formula & symmetry & system & theory & remark & effective mass of electrons [m_0] & experiment \\
\hline
ZrP2O6F2 & P-3m1 & - & OFR2 & - & 1.10 & - \\
VMnAl2 & F-43m & - & r²SCAN+SOC & - & 0.51 & - \\
SrCO$_3$ (strontium carbonate) & R32 & - & DFT-PBEsol & - & 0.68 & - \\
potassium tantalum niobium oxide (K$_2$TaNbO$_6$) & Imm2 & - & hybrid DFT (HSE06) & - & 0.48 & - \\
Ba3As2O2Se6 & P-3m1 & - & DFT (r2SCAN) & doubtful & 0.32 & - \\
PbSn$_5$Se$_5$S & Cm & - & DFT (r2SCAN) & doubtful: the gap is so narrow that the bands may be inverted & 0.18 & - \\
lanthanum bismuth oxide (La$_3$BiO$_3$) & C2/m & - & DFT (r2SCAN) & - & 0.82 & - \\
FrCsAu6Se4 & C2/m & - & DFT (r2SCAN) & doubtful & 0.35 & - \\
In$_5$Ga$_3$Te$_4$Se$_4$ & Cm & atomically thin sheet, 2 layers & rVV10 & - & 0.32 & - \\
In4Al4AsP5Sb2 & P1 & - & hybrid DFT (HSE06) & - & 0.15 & - \\
CdI2-type SiS2 & P-3m1 & sheet, 3 layers & DFT-PBEsol & - & 0.26 & - \\
Bi$_2$Sb$_2$S$_2$Te$_3$Se & Cm & - & rev-vdW-DF2 & - & 0.23 & - \\
SiSb$_2$Te$_4$ & R$\bar{3}$m & atomically thin sheet, 2 layers & r²SCAN+rVV10 & - & 0.09 & - \\
MgAl$_2$GeN$_4$ & I$\bar{4}$2m & - & DFT-PBEsol & - & 0.32 & - \\
Cs$_2$Cd$_2$OSe$_2$ & C2/m & - & DFT-PBEsol & - & 0.21 & - \\
chromium gallium selenide (CrGaSe$_3$) & P2$_1$/m & atomically thin sheet, 2 layers & r²SCAN+rVV10 & doubtful & 1.14 & - \\
magnesium cadmium mercury sulfide (Mg$_2$CdHg$_5$S$_8$) & I$\bar{4}$2m & - & DFT (r2SCAN) & - & 0.11 & - \\
sodium lithium lead sulfide (NaLiPb$_2$S$_3$) & Cm & - & DFT-PBEsol & - & 0.40 & - \\
beta-vanadium pentoxide & - & - & DFT (LDA) & - & 0.99 & - \\
potassium thorium oxide (K$_4$ThO$_4$) & C2/m & - & DFT-PBEsol & - & 0.64 & - \\
HgS (mercury sulfide) & Pnma & - & mTASK & - & 0.36 & HgS (sphalerite, F-43m): electron mass 0.045 m_e \\
lanthanum lutetium aluminum oxide (LaLu$_2$AlO$_6$) & Pmn2$_1$ & - & r²SCAN+D3(BJ) & - & 0.48 & - \\
WSTe & R3m & atomically thin sheet, 1 layer & r²SCAN+D3(BJ) & - & 0.43 & - \\
Ca3HfTi2Ir3Ga3 & Imm2 & - & r²SCAN+SOC & doubtful & 0.95 & - \\
LiS (lithium disulfide) & Fmmm & - & vdW-DF3-opt1 & - & 0.56 & - \\
Cd$_3$ZnS$_3$Te & Cm & - & DFT (r2SCAN) & - & 0.14 & - \\
YBr$_3$ (yttrium bromide) & R$\bar{3}$ & atomically thin sheet, 3 layers & rVV10 & doubtful: the result may have an error that comes from the set-up or the analysis & 1.07 & - \\
4H-silver iodide & - & atomically thin sheet, 2 layers & rVV10 & - & 0.28 & - \\
FeTaNbS6 & P1 & - & r²SCAN+D3(BJ) & - & 1.01 & - \\
HfZrN2O & I4mm & - & r²SCAN+SOC & doubtful & 0.36 & - \\
Ba$_3$SrMg$_2$S$_4$Br$_4$ & Amm2 & - & DFT-PBEsol & - & 0.70 & - \\
Ba$_2$Sr$_2$P$_2$O & I4/mmm & - & DFT (r2SCAN) & - & 0.27 & - \\